Calculated properties

tetragonal Gd1 O1 Se2 Te1 [P4/nmm, #129] | LDA+U | mean atomic volume 21.5 Å3/atom
monoclinic Ag1 Au1 Bi2 Sr2 [Cm, #8] | PET-MAD-S 1.6 (machine-learned potential) | mean atomic volume 30.0 Å3/atom
Mg3CdO4 [Imm2] | r²SCAN | mean atomic volume 12.2 Å3/atom
orthorhombic B4 Ca2 Pt2 Rh3 [Fmmm, #69] | PBEsol | mean atomic volume 13.8 Å3/atom